DFT results

Crystal & Space group & Method & Remark & SrCaAg6–SrCaMg6 mixing energy (Pmm2 endmembers as reference) [meV/atom] \\
\hline
SrCaMg4Ag2 & Pmm2, no. 25 & LAK & doubtful: it includes the strain energy of another functional's geometry & -38.14 \\